Relaxed structures from a DFT study of an O vacancy near the interface of orthorhombic HfO2(100) on amorphous Al2O3

They can include metastable forms and reference structures, such as a clean host or a free molecule. Learned potentials proposed many of the starting structures, and made any amorphous part.

A periodic cell (Al108Hf100O361), relaxed in HSE06:
569
Lattice="11.312 11.2991 0 -11.2096 11.2991 0 0 0 24.4026" pbc="T T T"
O -4.117 15.253 0.038
O 7.144 15.254 0.041
O -7.651 8.159 0.116
O 3.608 8.153 0.108
O -3.774 8.675 0.116
O 7.483 8.676 0.114
O -6.773 10.748 0.095
O 4.491 10.739 0.09
O -5.029 12.893 0.098
O 6.235 12.893 0.091
O 1.385 3.399 0.168
O -2.667 6.098 0.165
O 1.435 14.702 0.159
O -6.529 15.774 0.236
O 4.732 15.778 0.236
O -2.617 17.399 0.162
O 10.047 10.05 0.373
O -1.215 10.052 0.372
O -0.166 6.463 0.527
O -9.444 10.962 0.534
O 1.817 10.96 0.525
O -2.252 13.485 0.495
O 9.006 13.484 0.495
O -0.116 17.766 0.528
Hf -4.865 11.066 0.947
Hf 6.4 11.066 0.936
Hf -2.427 4.239 1.139
Hf 4.132 6.37 1.05
Hf -9.305 12.959 1.131
Hf 1.954 12.96 1.118
Hf -2.377 15.541 1.135
Hf 4.187 17.672 1.054
Hf -0.2 8.331 1.213
Hf -0.145 19.633 1.219
Hf 1.072 5.068 1.415
Hf 1.122 16.368 1.412
Hf -3.731 7.197 1.501
Hf -8.008 9.705 1.466
Hf 3.246 9.698 1.456
Hf -1.366 11.923 1.545
Hf 9.891 11.922 1.546
Hf -5.683 14.334 1.462
Hf 5.574 14.331 1.459
Hf -3.684 18.495 1.498
O 3.817 13.106 1.817
O -7.447 13.114 1.852
O -3.115 10.912 1.972
O 8.146 10.907 1.967
O -0.654 4.032 2.08
O 1.541 8.561 2.07
O -0.607 15.339 2.078
O 1.595 19.872 2.078
O -5.352 6.162 2.226
O 5.906 6.153 2.224
O -1.83 7.908 2.408
O -1.78 19.208 2.406
O 0.429 1.152 2.484
O 2.804 5.634 2.508
O -6.168 10.18 2.455
O 5.089 10.182 2.454
O 0.486 12.451 2.482
O -3.909 14.704 2.545
O 7.348 14.707 2.549
O 2.855 16.933 2.515
O -7.402 7.971 2.721
O 3.861 7.969 2.714
O -5.171 12.506 2.689
O 6.099 12.508 2.682
O 1.64 3.38 2.772
O -2.915 5.648 2.782
O -0.709 10.237 2.836
O 1.684 14.689 2.763
O -2.868 16.949 2.778
O -0.655 21.54 2.841
O 0.404 6.361 3.119
O -4.164 8.514 3.114
O 7.095 8.512 3.111
O -8.589 10.915 3.14
O 2.661 10.884 3.132
O 0.454 17.668 3.119
O -1.83 13.06 3.217
O 9.43 13.062 3.218
O -6.318 15.218 3.234
O 4.935 15.23 3.224
Hf -2.475 9.623 3.687
Hf 8.788 9.623 3.686
Hf 4.39 11.934 3.704
Hf -6.883 11.975 3.732
Hf -0.136 2.876 3.761
Hf -4.68 5.109 3.845
Hf 2.121 7.393 3.768
Hf -0.094 14.183 3.761
Hf -4.628 16.408 3.846
Hf 2.17 18.702 3.774
Hf 3.081 4.051 4.113
Hf -1.402 6.335 4.071
Hf -5.942 8.624 4.078
Hf 5.32 8.617 4.078
Hf 0.816 10.85 4.093
Hf -10.437 10.869 4.096
Hf -3.672 13.127 4.061
Hf 7.587 13.129 4.067
Hf 3.119 15.369 4.104
Hf -1.355 17.636 4.067
O 0.954 8.813 4.648
O -3.56 11.064 4.629
O 7.703 11.062 4.626
O 3.224 13.307 4.624
O -1.263 4.308 4.675
O -5.818 6.58 4.7
O 5.439 6.58 4.697
O -1.239 15.608 4.665
O 1.015 20.126 4.654
O 0.142 1.29 5.127
O 2.404 5.813 5.119
O -2.072 8.079 5.072
O -6.583 10.365 5.104
O 4.682 10.361 5.102
O 0.209 12.587 5.113
O 2.466 17.114 5.116
O -2.021 19.378 5.071
O -4.297 14.823 5.165
O 6.969 14.83 5.172
O -5.45 12.589 5.327
O 5.835 12.594 5.343
O 1.368 3.507 5.386
O -3.187 5.803 5.358
O -7.708 8.09 5.357
O 3.548 8.093 5.353
O -0.927 10.331 5.404
O 10.336 10.332 5.407
O 1.36 14.837 5.381
O -3.145 17.104 5.358
O -0.186 6.547 5.819
O -4.67 8.826 5.808
O 6.59 8.824 5.806
O 2.08 11.05 5.835
O -9.169 11.056 5.834
O -2.415 13.318 5.823
O 8.843 13.32 5.828
O -6.894 15.593 5.838
O 4.372 15.581 5.842
O -0.131 17.85 5.812
Hf -2.546 4.065 6.393
Hf 4.206 6.346 6.383
Hf -0.295 8.595 6.375
Hf -4.778 10.856 6.365
Hf 6.485 10.858 6.366
Hf -9.27 13.067 6.398
Hf 1.995 13.082 6.382
Hf -2.504 15.362 6.392
Hf 4.265 17.636 6.385
Hf -0.244 19.898 6.375
Hf 0.969 5.113 6.709
Hf -3.525 7.387 6.7
Hf -8.007 9.65 6.727
Hf 3.249 9.656 6.727
Hf -1.271 11.907 6.707
Hf 9.985 11.907 6.711
Hf -5.762 14.153 6.707
Hf 5.525 14.157 6.731
Hf 1.011 16.42 6.713
Hf -3.478 18.686 6.7
O -5.205 6.227 7.25
O 6.048 6.23 7.248
O -0.72 3.95 7.289
O 1.528 8.543 7.289
O -2.979 10.769 7.299
O 8.282 10.767 7.301
O -7.451 12.984 7.266
O 3.817 12.997 7.29
O -0.678 15.26 7.293
O 1.58 19.841 7.289
O 0.458 1.105 7.725
O 2.735 5.641 7.697
O -1.759 7.922 7.743
O 0.515 12.411 7.716
O -3.977 14.696 7.738
O 7.296 14.7 7.749
O 2.784 16.942 7.696
O -1.71 19.218 7.742
O -6.216 10.16 7.777
O 5.044 10.164 7.776
O 1.608 3.371 8.033
O -2.836 5.64 7.961
O -7.368 7.913 7.971
O 3.89 7.916 7.97
O -0.644 10.156 7.997
O -5.091 12.435 7.995
O 6.178 12.437 8.004
O 1.662 14.67 8.023
O -2.793 16.938 7.96
O -0.594 21.449 8
O 0.395 6.251 8.443
O 0.443 17.554 8.447
O -4.099 8.468 8.45
O 7.16 8.469 8.451
O -8.565 10.752 8.49
O 2.697 10.752 8.492
O -1.835 13.048 8.472
O 9.426 13.048 8.477
O -6.321 15.245 8.472
O 4.949 15.254 8.48
Hf -0.192 2.842 9.023
Hf -4.653 5.127 8.988
Hf 2.119 7.349 8.979
Hf -2.433 9.667 9.046
Hf 8.827 9.665 9.048
Hf -6.831 11.861 9.021
Hf 4.429 11.867 9.02
Hf -0.14 14.142 9.017
Hf -4.611 16.419 8.98
Hf 2.172 18.648 8.98
Hf -1.41 6.357 9.334
Hf -10.431 10.76 9.285
Hf 0.831 10.763 9.282
Hf 3.145 15.287 9.347
Hf -1.364 17.653 9.332
Hf 3.092 3.99 9.35
Hf -5.887 8.531 9.384
Hf 5.371 8.532 9.384
Hf -3.639 13.13 9.394
Hf 7.626 13.13 9.405
O -5.909 6.493 9.815
O 5.347 6.49 9.813
O 0.937 8.756 9.905
O -8.024 13.244 9.909
O 3.239 13.247 9.916
O 0.991 20.054 9.907
O -1.231 4.331 9.981
O -3.573 11.106 9.952
O 7.691 11.105 9.957
O -1.182 15.629 9.979
O 2.436 5.717 10.224
O 2.491 17.014 10.221
O 0.193 1.188 10.284
O 0.245 12.489 10.278
O -4.231 14.867 10.332
O 7.031 14.869 10.339
O -1.997 8.086 10.392
O -1.947 19.382 10.392
O -3.229 5.851 10.514
O -6.534 10.298 10.48
O 4.727 10.297 10.482
O -3.183 17.148 10.512
O -7.746 8.028 10.63
O 3.513 8.029 10.629
O -0.988 10.382 10.594
O 10.274 10.379 10.596
O 1.305 3.459 10.695
O -5.494 12.626 10.676
O 5.768 12.627 10.68
O 1.355 14.76 10.689
O -4.528 8.847 11
O 6.732 8.846 10.999
O -2.368 13.313 11.146
O -0.194 6.581 11.171
O -9.163 10.879 11.173
O 2.095 10.88 11.173
O 8.896 13.315 11.152
O -6.877 15.522 11.208
O 4.385 15.522 11.209
O -0.144 17.879 11.171
Hf -9.338 12.854 11.49
Hf 1.922 12.855 11.49
Hf -2.668 4.136 11.625
Hf 4.082 6.257 11.599
Hf -0.248 8.707 11.621
Hf -2.619 15.433 11.621
Hf 4.135 17.555 11.6
Hf -0.196 20.003 11.622
Hf -4.769 10.81 11.672
Hf 6.491 10.81 11.673
Hf 0.797 5.027 11.879
Hf -3.42 7.379 11.938
Hf 0.848 16.325 11.877
Hf -3.37 18.675 11.936
Hf -7.884 9.506 12.088
Hf 3.377 9.507 12.087
Hf -1.24 11.906 12.14
Hf 10.024 11.903 12.143
Hf -5.89 14.025 12.183
Hf 5.372 14.026 12.184
O -5.379 6.782 12.329
O 5.88 6.782 12.328
O -0.858 4.086 12.635
O -0.808 15.385 12.632
O 2.359 5.896 12.709
O -2.868 10.629 12.666
O 8.393 10.628 12.667
O -7.809 13.258 12.724
O 3.451 13.259 12.724
O 2.409 17.195 12.707
O 1.49 8.497 12.76
O 1.543 19.795 12.761
O 0.401 1.621 12.901
O 0.449 12.922 12.898
O -4.123 14.677 12.937
O 7.14 14.677 12.941
O -2.959 5.678 13.071
O -1.619 8.052 13.094
O -0.203 10.303 13.079
O -2.91 16.975 13.068
O -1.568 19.349 13.094
O -0.151 21.601 13.079
O -6.07 9.776 13.155
O 5.191 9.776 13.156
O -5.115 12.22 13.171
O 6.146 12.22 13.172
O -7.458 7.683 13.393
O 3.802 7.685 13.392
O -3.899 8.212 13.811
O 7.362 8.209 13.811
O -1.862 1.934 13.889
Al -0.33 2.949 13.922
O 1.364 3.855 13.873
Al -5.654 7.754 13.87
Al 5.605 7.754 13.869
O -8.408 10.403 13.871
O 2.852 10.405 13.87
O -1.814 13.236 13.886
Al -0.282 14.25 13.92
O 1.414 15.154 13.872
Al 2.102 7.133 14.016
Al -2.617 9.471 14.044
Al 8.643 9.469 14.044
Al 2.153 18.432 14.016
O -6.805 15.065 14.11
O 4.456 15.066 14.109
Al 1.184 9.879 14.163
Al -8.33 14.173 14.154
Al 2.931 14.175 14.153
Al 1.236 21.177 14.165
Al -3.315 14.008 14.332
Al 7.949 14.007 14.334
O 0.315 6.338 14.429
O 0.367 17.637 14.429
Al -3.598 5.711 14.714
Al -1.119 7.325 14.703
Al -3.549 17.012 14.712
Al -1.067 18.623 14.703
O -5.349 6.049 14.78
O 5.91 6.05 14.778
Al -4.839 11.629 14.797
Al 6.422 11.629 14.798
Al -7.066 9.914 14.976
Al 4.195 9.915 14.975
Al 4.46 5.135 15.177
O -3.509 10.513 15.228
O 7.751 10.511 15.228
Al 4.512 16.434 15.177
O 2.75 5.79 15.329
O 1.575 8.392 15.261
O 2.802 17.088 15.329
O 1.627 19.691 15.262
O -3.187 4.115 15.396
Al 0.97 4.936 15.374
O -1.262 9.018 15.365
O -3.14 15.416 15.393
Al 1.021 16.235 15.374
O -1.211 20.316 15.365
O -6.021 8.488 15.462
O 5.239 8.488 15.461
O -4.247 13.107 15.466
O 7.016 13.106 15.468
O -8.888 13.402 15.529
O 2.375 13.404 15.529
O -0.487 3.837 15.565
O -10.496 10.941 15.604
O 0.765 10.943 15.603
O -0.438 15.138 15.563
O -2.367 6.572 15.706
O -2.316 17.87 15.705
O -6.216 11.286 15.773
O 5.044 11.286 15.772
O -8.042 9.915 16.496
O 3.219 9.915 16.496
Al -9.566 12.199 16.489
Al 1.699 12.199 16.486
Al -1.915 3.962 16.64
Al -0.291 9.928 16.556
Al -1.867 15.265 16.636
Al -0.241 21.225 16.556
O 4.424 4.86 16.93
Al 2.202 8.613 16.918
Al -3.088 10.264 16.922
Al 8.171 10.263 16.922
O 4.476 16.16 16.93
Al 2.253 19.911 16.918
Al -5.173 8.111 16.968
Al 6.087 8.111 16.967
O 1.156 5.219 17.196
Al -3.915 13.283 17.158
Al 7.347 13.283 17.16
O 1.207 16.518 17.196
O -2.218 2.31 17.27
O -3.438 8.593 17.291
O 7.821 8.591 17.291
O -2.168 13.612 17.263
O -4.638 6.431 17.409
O -1.491 10.853 17.418
O 9.768 10.85 17.417
O -4.588 17.73 17.407
Al 2.909 5.645 17.45
Al -6.934 10.967 17.461
Al 4.328 10.967 17.461
Al 2.96 16.944 17.45
Al -2.734 6.856 17.631
Al -2.684 18.154 17.632
O 0.457 1.374 17.736
O 3.088 7.364 17.741
O -3.95 11.593 17.725
O 7.309 11.592 17.723
O 0.512 12.677 17.732
O 3.138 18.663 17.742
O 0.718 9.147 17.784
O -8.425 11.954 17.832
O 2.837 11.954 17.831
O 0.769 20.445 17.784
O -5.936 9.389 17.893
O 5.325 9.389 17.892
O -4.793 14.504 17.893
O 6.468 14.504 17.893
Al -5.299 16.139 17.893
Al 5.963 16.139 17.894
O -2.292 5.062 17.966
O -2.244 16.361 17.965
O -0.977 7.145 18.229
Al -1.15 12.482 18.204
Al 10.108 12.476 18.216
O -0.926 18.443 18.23
Al 0.207 5.844 18.566
Al 0.259 17.143 18.566
O -6.18 11.577 18.996
O 5.082 11.577 18.996
Al -9.575 12.398 19.147
Al 1.686 12.397 19.146
O 3.094 5.341 19.274
Al 0.04 8.323 19.279
O 3.145 16.64 19.274
Al 0.091 19.622 19.279
Al -4.341 11.409 19.441
Al 6.92 11.411 19.439
O 1.209 6.99 19.459
O 1.259 18.289 19.462
Al -6.282 9.217 19.582
Al 4.98 9.218 19.581
O 1.663 2.852 19.718
O -3.312 6.79 19.708
Al 3.046 7.234 19.729
O 1.713 14.15 19.718
O -5.387 16.234 19.656
O 5.873 16.234 19.657
O -3.261 18.089 19.707
Al 3.097 18.533 19.731
O -1.11 2.123 19.761
O -0.453 4.741 19.767
O -6.292 7.476 19.846
O 4.97 7.476 19.844
O -8.058 9.188 19.815
O 3.204 9.188 19.813
O -1.063 13.417 19.755
O -0.404 16.037 19.764
Al -2.26 5.137 19.942
Al -2.21 16.435 19.941
O -10.736 11.155 19.953
O 0.524 11.154 19.951
O -2.471 11.483 19.986
O 8.799 11.488 19.974
O -1.475 8.879 20.123
O -1.424 20.179 20.122
Al 3.037 3.883 20.22
Al 3.088 15.182 20.22
O -3.183 3.702 20.301
Al -4.986 6.452 20.326
Al 6.275 6.451 20.325
O -4.858 9.983 20.34
O 6.407 9.984 20.338
O -4.44 12.925 20.349
O 6.825 12.925 20.349
O -6.784 14.131 20.303
O 4.477 14.13 20.304
O -3.132 14.999 20.301
Al 0.08 3.208 20.397
Al -6.786 12.381 20.427
Al 4.473 12.381 20.426
Al 0.128 14.503 20.392
Al -4.97 14.675 20.448
Al 6.291 14.675 20.449
O -8.469 11.866 20.497
O 2.791 11.864 20.495
Al -1.05 10.561 20.643
Al 10.213 10.561 20.645
Al -2.653 13.278 20.618
Al 8.611 13.282 20.618
Al -9.215 10.22 20.728
Al 2.045 10.219 20.726
O 0.816 8.922 20.956
O 0.867 20.222 20.957
Al -2.395 7.679 21.13
Al -2.343 18.978 21.129
O -1.984 5.981 21.561
O -1.931 17.28 21.558
O 3.021 7.162 21.783
O 3.072 18.463 21.788
O 2.507 4.289 21.916
O -6.229 11.611 21.95
O 5.032 11.608 21.948
O 2.558 15.59 21.915
O -3.549 8.698 22.031
O 7.712 8.696 22.03
O 0.215 2.76 22.105
O -4.876 6.249 22.063
Al -4.958 10.27 22.091
Al 6.303 10.268 22.088
O 0.261 14.058 22.1
O -4.825 17.546 22.062
O -5.025 14.815 22.264
O 6.238 14.817 22.265
O 0.465 6.338 22.433
Al 0.273 8.093 22.391
O -8.498 10.081 22.407
O 2.764 10.078 22.403
O -1.005 10.55 22.394
O 10.255 10.55 22.395
O -2.515 13.364 22.389
O 8.749 13.365 22.389
O 0.517 17.637 22.434
Al 0.327 19.392 22.394
O -5.99 8.877 22.541
O 5.272 8.874 22.535
Al 2.125 5.893 22.629
Al 2.177 17.192 22.632
Al -7.688 8.536 22.792
Al 3.574 8.533 22.785
Al 1.785 2.984 22.903
O -1.434 7.974 22.889
Al 1.833 14.282 22.895
O -1.382 19.273 22.886
Al -4.702 7.766 23.1
Al 6.559 7.765 23.098
Al 3.683 11.45 23.097
Al -7.577 11.453 23.098
Al -1.241 5.995 23.285
Al -1.19 17.295 23.283
Al -1.116 2.473 23.405
Al -2.451 9.563 23.39
Al 8.812 9.561 23.389
O -3.862 10.848 23.384
O 7.401 10.847 23.38
O -8.481 12.913 23.404
O 2.775 12.91 23.393
Al -3.969 13.789 23.361
Al -1.067 13.773 23.403
Al 7.297 13.792 23.362
Al -5.185 16.272 23.388
Al 6.077 16.274 23.39
O -1.256 4.222 23.774
O 0.817 8.915 23.817
Al 0.262 10.656 23.791
O -1.205 15.523 23.771
O 0.869 20.214 23.819
Al 0.314 21.955 23.795
O -0.147 1.109 24.216
O -0.094 12.409 24.213
O -5.368 6.67 24.318
O 5.894 6.669 24.317
O 2.426 5.82 24.352
O 2.478 17.125 24.356
